Calculated properties

AuRhHf4 (P4/mmm, tetragonal)
functional: r2SCAN
E_f: -0.55 eV atom⁻¹

Ba2ZnMoO6 (Fm-3m)
functional: r2SCAN
mean atomic volume: 13.3 Å³/atom

PuInO4 (Cmmm, orthorhombic)
functional: HSE06
calculated energy band gap: 2.33 eV

Nb3PoCl7 (P6_3mc, hexagonal)
functional: r²SCAN+rVV10
mean atomic volume: 25.5 Å³/atom

AlFeSr2O5 (Cmc2_1, orthorhombic)
functional: r²SCAN+U shifted to the HSE06 gap
n_a(589 nm): 1.99
index of refraction for b-polarized light (589 nm): 1.95
n (E ∥ c, λ = 589 nm): 1.89

MnPuF6·3H2O (Cc)
functional: r²SCAN+U
principal EFG component V_zz at the Mn site: 2.82 ×10²¹ V/m²
Mn quadrupolar asymmetry parameter η_Q: 0.17
magnitude of the Mn quadrupole coupling constant: 22.5 MHz
highest nuclear quadrupole resonance frequency of manganese: 6.70 MHz

HgK2Cl2F2 (Pbam, orthorhombic)
functional: r2SCAN
number of 2p electrons per fluorine atom in filled states: 5.8
centre of gravity of the occupied F 2p states with respect to the top of the valence band: -1.75 eV

AmCePo6 (Amm2, orthorhombic)
functional: r²SCAN+rVV10
number of 5d electrons per cerium atom in filled states: 2.1
band center ε_5d − E_F of occupied Ce states: -2.36 eV
number of 4f electrons per cerium atom in filled states: 1.2
band center ε_4f − E_F of occupied Ce states: -0.37 eV
number of 6d electrons per americium atom in filled states: 2.0
band center ε_6d − E_F of occupied Am states: -3.46 eV

InPdSr (Pbcm, orthorhombic)
functional: r2SCAN
strontium 4d density of states at the Fermi energy per eV per strontium atom: 0.37
palladium 4d density of states at the Fermi energy per eV per palladium atom: 0.14
indium 5s density of states at the Fermi energy per eV per indium atom: 0.064
indium 5p density of states at the Fermi energy per eV per indium atom: 0.56

Hg2TlLiI6 (R-3, rhombohedral)
functional: r²SCAN+rVV10
highest nuclear quadrupole resonance frequency of iodine: 266 MHz

K7O2ICl2 (I4/mmm, tetragonal)
functional: r²SCAN+rVV10
energy above hull (E_hull): 23 meV/atom
E_coh per atom: 3.00 eV atom⁻¹
D_calc: 2.41 g cm⁻³
formation enthalpy with spin-orbit coupling: -1.641 eV atom⁻¹

HfLa2N2Se2 (I4/mmm, tetragonal)
functional: r2SCAN
effective mass of holes in the a–b plane: 0.35 m_e
c-axis hole effective mass: 1.5 m_e